Crystal & Space group & System & Theory & EA [eV] \\
\hline
Sc4C3 & I-43d & (100) surface, ending in half a plane of C over 2 Sc, from the bulk band edges & r2SCAN & 2.37 \\